1. Na2MgSnSe4 (space group P2/m): r²SCAN+rVV10 enthalpy of formation -1.1 eV atom⁻¹